Crystal & Symmetry & Functional & Calculated band gap [eV] \\
\hline
Sn$_3$Ni & P6$_3$/m & r2SCAN+rVV10 & 0.00 \\
Li2Cu4S3 & C2/m & r2SCAN meta-GGA & 0.32 \\
cadmium cyanamide (CdCN$_2$) & R-3m & r2SCAN+rVV10 & 2.75 \\
WTe3O12 & P-1 & HSE06 hybrid DFT & 3.51 \\
Nb$_2$Sn$_3$CdO$_9$ & Cm & DD-r2SCANH with spin-orbit coupling & 3.54 \\
Al$_4$CdAs$_3$PSe & R3m & HSE06 hybrid DFT & 2.12 \\
ordered In$_{0.875}$Al$_{0.125}$As & F-43m & HSE06+D3 & 0.87 \\
cadmium pyroantimonate (Cd$_2$Sb$_2$O$_7$) & Fd-3m & QSGW & 3.79 \\